{"formula": "WO(P2O7)", "sg": "C2/m", "xc": "r2SCAN+rVV10", "hole DOS mass mdh [m_0]": 13, "Nv at 300 K [per cm³]": 1.2e+21, "energy separation between the two highest valence bands [eV]": 0.26}
{"formula": "NbS2I2", "sg": "C2/m", "xc": "r2SCAN+rVV10", "hole DOS mass mdh [m_0]": 4.6, "Nv at 300 K [per cm³]": 2.5e+20, "energy separation between the two highest valence bands [eV]": 0.42}
{"formula": "MnZrS4", "sg": "P2/m", "xc": "r2SCAN+rVV10", "hole DOS mass mdh [m_0]": 1.8, "Nv at 300 K [per cm³]": 5.9e+19, "ΔE to next VB (same spin) [eV]": 0.04}
{"formula": "Cs3OF", "sg": "P21/m", "xc": "r2SCAN+rVV10", "hole DOS mass mdh [m_0]": 9.6, "Nv at 300 K [per cm³]": 7.4e+20, "energy separation between the two highest valence bands [eV]": 0.00}
{"formula": "AgAlP2S6", "sg": "C2", "xc": "r2SCAN+rVV10", "hole DOS mass mdh [m_0]": 1.1, "Nv at 300 K [per cm³]": 3e+19, "energy separation between the two highest valence bands [eV]": 0.35}
{"formula": "TmI3", "sg": "C2/m", "xc": "r2SCAN+rVV10", "hole DOS mass mdh [m_0]": 2.0, "Nv at 300 K [per cm³]": 7e+19, "energy separation between the two highest valence bands [eV]": 0.00}
{"formula": "GeSe", "sg": "Pmmn", "xc": "DFT-r2SCAN", "hole DOS mass mdh [m_0]": 0.18, "Nv at 300 K [per cm³]": 1.9e+18, "energy separation between the two highest valence bands [eV]": 0.49}
{"formula": "AgBSe2", "sg": "P21", "xc": "r2SCAN+rVV10", "hole DOS mass mdh [m_0]": 2.8, "Nv at 300 K [per cm³]": 1.2e+20, "energy separation between the two highest valence bands [eV]": 0.37}